{"formula": "4H-SiC", "sg": "P63mc", "case": "interstitial Si, 4H polytype, charge -2, C1 symmetry, local vibrational mode: the highest of 4 found about its light atoms, mostly of atoms other than the defect's Si", "xc": "r²SCAN", "remark": "further local modes may be missing; may lie within the host's longitudinal optical band", "kinetic energy fraction of the mode localized on a C neighbor at 1.89 Å from the defect Si": 0.46, "fraction of the mode's kinetic energy on a nearby C atom (larger contribution of 2 such atoms)": 0.08, "fraction of the mode's kinetic energy on a nearby C atom (smaller contribution of 2 such atoms)": 0.08, "squared amplitude of the normalized mass-weighted eigenvector on a Si atom close to the defect": 0.07, "kinetic energy fraction of the mode localized on a C neighbor at 1.82 Å from the defect Si": 0.05, "modal kinetic energy fraction (one Si at 2.38 Å from the defect Si)": 0.03}
{"formula": "diamond cubic Si", "sg": "Fd-3m", "case": "Sb on Si's site next to interstitial F, charge 0, C3v symmetry, local vibrational mode: the only one, mainly a stretch of Si-F", "xc": "r²SCAN", "mode kinetic energy fraction on the defect F": 0.38, "kinetic energy fraction of the mode localized on a Si neighbor at 1.75 Å from the defect F": 0.23, "vibration angle of the defect's F atom from a ⟨111⟩ direction [°]": 0}
{"formula": "polar orthorhombic HfO2", "sg": "No. 29", "case": "H-C pair (H_i–C_O), charge -3, at a 4-fold site of O, C1 symmetry, local vibrational mode: the highest of 4", "xc": "r²SCAN", "mode kinetic energy fraction on the defect H": 0.98}